Computed values

Within TASK, a neutral Bi-on-Sr antisite in SrBi2ZrO6 (R3) (40-atom cell) is found to have a calculated electronic gap between occupied and empty levels of 1.627 eV. A neutral Sn self-interstitial in ordered Sn0.1Si0.9 (I-4, #82) (30-atom host supercell) was studied in r2SCAN, where its calculated electronic gap between occupied and empty levels equals 0.000 eV. Ru incorporated on the Zn sublattice (site 3 of 3) in α-zinc phosphide (1 of 24 replaced) was studied in HSE06, where its calculated electronic gap between occupied and empty levels equals 0.104 eV. Within PBEsol+U, Li2CrCl4 (C2/c) (remark: not the ground state) is found to have a calculated electronic gap between occupied and empty levels of 2.036 eV. Nb incorporated on the Zr sublattice in SnZrSe4 (Pmn21, #31) (1 of 4 replaced) was studied in rev-vdW-DF2, where its calculated electronic gap between occupied and empty levels equals 0.000 eV. A neutral vacant O site (site 4 of 7) in Ta2ThO7 (P-1, #2) (40-atom host supercell) was studied in DD-r2SCANH, where its calculated electronic gap between occupied and empty levels equals 0.000 eV. Within LDA, La incorporated on the W sublattice in hexagonal tungsten disilicide (P6222, #180) (1 of 9 replaced) is found to have a calculated electronic gap between occupied and empty levels of 0.000 eV. A neutral vacant As site (site 2 of 4) in ordered In0.8Ga0.2As0.8Sb0.2 (Cm, #8) (30-atom host supercell) was studied in r2SCAN+SOC, where its calculated electronic gap between occupied and empty levels equals 0.000 eV. Within PBEsol, a neutral vacant Se site in ZnCu2SiSe2Te2 (Fmm2, #42) (32-atom host supercell) is found to have a calculated electronic gap between occupied and empty levels of 0.000 eV. A neutral vacant Ge site (site 2 of 5) in Ge13Si (R3, #146) (42-atom host supercell) was studied in r2SCAN, where its calculated electronic gap between occupied and empty levels equals 0.000 eV. Within r2SCAN+rVV10, Be incorporated on the Ru sublattice in FeSi-type RuGe (Be doping level: 25%) is found to have a calculated electronic gap between occupied and empty levels of 0.089 eV. P substituting for S in Ga2S2Te (I41md) (1 in 12) was studied in PBEsol, where its calculated electronic gap between occupied and empty levels equals 0.000 eV.